First-principles data

Ti2Se (#58) / r2SCAN / magnetic moment 0.00 Bohr magnetons per atom
NbPd9Ag2 (#123) / r2SCAN / heat of formation -0.20 eV atom⁻¹
La6RhSe5 (#12) / r2SCAN+rVV10 / lanthanum 5d occupation number per atom 2.1 / EF-referenced center of mass of the occupied La 5d partial DOS -2.86 eV / lanthanum 4f occupation number per atom 0.2 / EF-referenced center of mass of the occupied La 4f partial DOS -2.41 eV / rhodium 4d occupation number per atom 8.3 / EF-referenced center of mass of the occupied Rh 4d partial DOS -2.50 eV
PtCrSnO6 (#102) / r2SCAN / mean atomic spin moment of chromium including its induced spin density 2 μ_B
C10H16N2O8 (#2) / r2SCAN+rVV10 shifted to the HSE06 gap / photon energy at which the direct absorption coefficient reaches 1 μm⁻¹ 4.61 eV / calculated excess of the optical onset over the energy gap 0.18 eV / photon energy at which the direct absorption coefficient reaches 10 μm⁻¹ 5.01 eV / direct absorption coefficient at 589 nm 0.00 per μm / ideal solar conversion efficiency of a 0.5 micron thick PV cell without phonon-assisted absorption 0.0 %
Mg3Zn8In (#156) / r2SCAN / energy width ΔE of the hyperbolic window 0.00 eV / absorptive part ε2 of the interband dielectric function averaged from 800 to 2500 nm 96
LaYGa2 (#123) / r2SCAN / heat of formation -0.65 eV atom⁻¹
Rh3InSnS2 (R-3m) / r2SCAN shifted to the HSE06 gap / calculated excess of the optical onset over the energy gap 0.09 eV / photon energy at which the direct absorption coefficient reaches 10 μm⁻¹ 0.77 eV / direct absorption coefficient at 589 nm 70 per μm / ideal solar conversion efficiency of a 0.5 micron thick PV cell without phonon-assisted absorption 11.0 %
FeRhIr2 (#123) / r2SCAN / perceptual lightness L* 89 / color coordinate a* 1 / CIELAB b* 1 / chroma in the CIE L*a*b* colour space 1
Hf4CoCuAs2 (#6) / r2SCAN / cell volume per atom 17.2 Å3/atom
Zr5CoPb3 (#193) / r2SCAN / Zr-4d N(EF) per eV per Zr atom 1.14 / Co-3d N(EF) per eV per Co atom 0.77 / Pb-6s N(EF) per eV per Pb atom 0.013 / Pb-6p N(EF) per eV per Pb atom 0.17
T′-La2CuO4 (I4/mmm) / r2SCAN / electron effective mass 0.79 m₀
In2GaF5 (#123) / r2SCAN / first-order pressure coefficient of the electronic gap -185 meV/GPa / calculated band-gap deformation potential dE_g/d ln V 4.77 eV / calculated direct-gap volume deformation potential aV 0.29 eV / B 25.8 GPa
BaSr2Ge3S9 (#2) / r2SCAN+rVV10 / hole effective mass along [1−10] 0.44 m₀ / m*h (26° off [110]) 15 m₀ / valence-band hole effective mass at an angle of 15° to c 28 m₀
Cs2SnI5Br (#107) / r2SCAN+rVV10 / closest Sn–Br contact distance 2.65 Å / closest Sn–I contact distance 2.87 Å / closest Cs–I contact distance 4.05 Å
LiCoInF6 (#102) / r2SCAN+U / shear modulus G 31.5 GPa / elastic modulus (E) 83.1 GPa / Poisson's ratio (μ) 0.32 / crystal density 4.54 g cm⁻³ / B 76.5 GPa / universal anisotropy index A^U 1.9
ordered GeI0.5Br1.5 (#12) / r2SCAN+rVV10 shifted to the HSE06 gap / photon energy at which the direct absorption coefficient reaches 1 μm⁻¹ 3.03 eV / calculated excess of the optical onset over the energy gap 0.29 eV / photon energy at which the direct absorption coefficient reaches 10 μm⁻¹ 3.62 eV / direct absorption coefficient at 589 nm 0.00 per μm / ideal solar conversion efficiency of a 0.5 micron thick PV cell without phonon-assisted absorption 4.8 %
ZnVTeO6 (#15) / r2SCAN / energy above the hull (EAH) 87 meV/atom / cohesive energy 4.50 eV atom⁻¹ / crystal density 5.71 g cm⁻³ / DFT+SOC formation energy -1.668 eV atom⁻¹
Ca4ScSe5 (I4/mmm) / r2SCAN+rVV10 / EFG tensor eigenvalue Vzz for Sc -1.98 ×10²¹ V/m² / electric field gradient asymmetry η at the scandium nucleus 0.00 / abs(CQ) for Sc 10.5 MHz / highest Sc NQR frequency 2.25 MHz
LiZnCrF6 (#163) / r2SCAN+U / me* (DOS) 7.2 m₀ / conduction-band effective DOS at room temperature 4.9e+20 cm^-3 / separation between the lowest conduction band and the next one of the same spin 0.03 eV / spin splitting between the conduction band edges 0.87 eV / hole effective mass 21 m₀ / DOS effective mass m*_DOS (holes) 22 m₀
YFe2Ge2 (I4/mmm) / r2SCAN / yttrium 4d occupation number per atom 2.2 / EF-referenced center of mass of the occupied Y 4d partial DOS -2.75 eV / iron 3d occupation number per atom 6.7 / EF-referenced center of mass of the occupied Fe 3d partial DOS -2.76 eV / germanium 4s occupation number per atom 1.4 / EF-referenced center of mass of the occupied Ge 4s partial DOS -9.42 eV
ScGaAl6 (#65) / r2SCAN / ħω_p 6.91 eV / Fermi velocity vF (rms) 9.43 ×10⁵ m/s / resistivity–mean free path product (ρλ) 10.6 ×10⁻¹⁶ Ω m² / smallest intraband plasma frequency 6.39 eV / highest plasma frequency ωp in any direction 7.68 eV / best-axis ρλ 9.22 ×10⁻¹⁶ Ω m²
MgV6O5F19 (#1) / r2SCAN+U+rVV10 / electron effective mass along [1−10] 5.1 m₀
K3Cu2HgCl9 (#12) / r2SCAN+rVV10 / cell volume per atom 23.8 Å3/atom
PdCu5Zn6 (Cmmm) / r2SCAN / unscreened free-carrier plasma energy ħω_p 8.35 eV / lowest principal unscreened plasma frequency 7.91 eV / lowest plasmon energy ħω_pl 12.85 eV / LSPR quality factor −ε′/ε″ (λ = 633 nm) 6.9 / percentage of solar radiation absorbed by an opaque slab 17 % / T_lum (film thickness 10 nm) 61 %
Sc5Au2Sb (I4/mcm) / r2SCAN / single-crystal elastic constant C11 120 GPa / single-crystal elastic constant C12 59.5 GPa / single-crystal elastic constant C13 65.3 GPa / single-crystal elastic constant C33 107 GPa / single-crystal elastic constant C44 51.0 GPa / single-crystal elastic constant C66 25.2 GPa
Co4NiPt4 (I4/mmm) / r2SCAN / DOS at EF with SOC 0.78 per eV per atom / E_coh (SOC) 4.93 eV atom⁻¹
La2FePt3Si4 (#115) / r2SCAN / density of states at the Fermi level 0.40 per eV per atom
Y3Mg3Ag2Al (#189) / r2SCAN / absorptive part of the interband relative permittivity at 0.5 eV 65 / absorptive part of the interband relative permittivity at 0.75 eV 41 / absorptive part of the interband relative permittivity at 1 eV 30 / absorptive part of the interband relative permittivity at 1.25 eV 27 / absorptive part of the interband relative permittivity at 1.5 eV 22 / absorptive part of the interband relative permittivity at 2 eV 17
Ti2CoRh (P4/mmm) / r2SCAN / absorptive part of the interband relative permittivity at 3 eV 23 / absorptive part of the interband relative permittivity at 5 eV 12
Rh5IrPt2 (#139) / r2SCAN / cell volume per atom 14.2 Å3/atom
Mn4CoZnN2 (P-6m2) / r2SCAN / abs(CQ) for Zn 16.6 MHz / highest Zn NQR frequency 4.99 MHz / EFG tensor eigenvalue Vzz for N -0.96 ×10²¹ V/m² / electric field gradient asymmetry η at the nitrogen nucleus 0.25 / abs(CQ) for N 0.474 MHz / highest N NQR frequency 0.385 MHz